Computed values

DFT (r2SCAN) predicts that AlAuPt in Cmme (2 + 2 superlattice) has a mean distance from Pt to its 14 nearest neighbours of 2.924 Å.